Calculated properties

crystal	space group	system	theory	calculated band gap [eV]	measured
rock-salt baria	-	at 2 GPa	LDA	1.59	BaO (Fm-3m) at ambient pressure: band gap = 4.2 eV (single crystal)
Li₂S₂ScSe₂Tl	P1, No. 1	-2.25% uniaxial strain along [010]	DD-r2SCANH	2.98	-
AuPtTi₆	Pm3̄, No. 200	-	WC	0.00	-
Na4BaSb2	R-3m	-	WC	0.77	-
AlSb2O4Br	P4/mmm	-	r2SCAN+D4	1.82	-
ZrTiGe	I4/mmm	-	TPSS	0.00	-
rhombohedral tungsten(IV) sulfide	-	+3.6% uniaxial strain along [11-20]	DSH	1.46	unstrained WS2 (3R, R3m): optical gap = 2.07 eV
CHf₃N₃Nb	P3m1, No. 156	on the lattice of Hf3ZrCN3	PBEsol	0.00	-
AgBaNaS₂SnTe₂	C2, No. 5	-	HISS	2.54	-
AlGaN₃Sc	I4mm, No. 107	+1.6% uniaxial strain along [001]	PBE0	2.75	-
BaMgSr	Imma, No. 74	-	HSE12s	0.00	-
ordered Ga₀.₄Al₀.₆As	Cm, No. 8	at 4 GPa	HSE06	1.98	-